First-principles data

Mn2OF3 (space group Amm2) was studied in r2SCAN+U, where its saturation magnetization equals 1.46 T and its spin polarisation P(E_F) equals 100 %. monoclinic CsRb(O₂)Cl (space group Cm) was studied in r2SCAN+rVV10, where its saturation magnetization equals 0.082 T. orthorhombic K₃Pt₂S₄ (space group Cmcm) was studied in r2SCAN+rVV10, where its saturation magnetization equals 0.049 T and its spin polarisation P(E_F) equals -62 %. hexagonal Sc₇Ni₃ (space group P6₃mc) was studied in r²SCAN, where its saturation magnetization equals 0.15 T and its spin polarisation P(E_F) equals 27 %. Within r2SCAN+U, trigonal LiPbPuBr₆ (space group P3̄1c) is found to have a saturation magnetization of 0.20 T. cubic CdFeCr₄S₈ (space group F4̄3m) was studied in r²SCAN, where its saturation magnetization equals 0.36 T. orthorhombic HfTi₅In₇ (space group Imm2) was studied in r²SCAN, where its saturation magnetization equals 0.18 T and its spin polarisation P(E_F) equals -1 %. monoclinic Ca₂LaUO₆ (space group Pc) was studied in r2SCAN+U, where its saturation magnetization equals 0.078 T.